Computed values

| Compound | Symmetry | Method | Calculated band gap E_g [eV] |
|---|---|---|---|
| Sc₂RhIr₄AlB₂ | No. 10 | DFT-r2SCAN | 0.00 |